First-principles data

PBE predicts that TiSiC2 (P-4m2) (+2% biaxial strain in the (110) plane) (remark: doubtful: the gap is so narrow that the bands may be inverted) has an electron effective mass of 0.49 electron masses.